DFT results

1. monoclinic KY₂AgO₄ (space group No. 12), -1.6% biaxial strain in the (010) plane: PBEsol distance from Ag to its farthest first-shell neighbor 2.645 Å, lattice strain perpendicular to the (010) planes 1.033 %
2. monoclinic AlAg (space group No. 12), -1% biaxial strain in the (100) plane: PBE distance from Ag to its farthest first-shell neighbor 3.022 Å, lattice strain perpendicular to the (100) planes 1.646 %
3. monoclinic AgCrO₂ (space group No. 12), -3% biaxial strain in the (100) plane: PBEsol distance from Ag to its farthest first-shell neighbor 2.075 Å, lattice strain perpendicular to the (100) planes 3.258 %
4. orthorhombic MoAg (space group No. 65), +1% uniaxial strain along [001]: PBEsol distance from Ag to its farthest first-shell neighbor 2.968 Å, average strain perpendicular to the loading direction -0.282 %